When the reaction OH* + OctSH → C8H17S* + H2O (OctSH = 1-octanethiol) on methylated amorphous SiO₂ as a model for SiOCH, with 2.8 Si–CH₃ nm⁻² and 1.4 OH nm⁻² (2.90 nm² cell, gas at 10 Pa) is calculated with transition-state theory on r²SCAN+rVV10 (remark: this method missed its lab check on sticking probabilities; one patch of a glass that a learned potential made; the slab may have a lower form), the Arrhenius activation energy Ea with the adsorbed state as initial state, T = 250 °C is 1.51 eV, the log10 A (s⁻¹), reaction from the adsorbed state, 250 °C is 11.2, the log10 of the surface reaction rate constant relative to the adsorbed state, k in s⁻¹, T = 250 °C is -3.4, the lg(k_rev/s⁻¹), T = 250 °C is 5.5 and the log10 γ (γ = reaction probability per collision) at 250 °C is -14.7.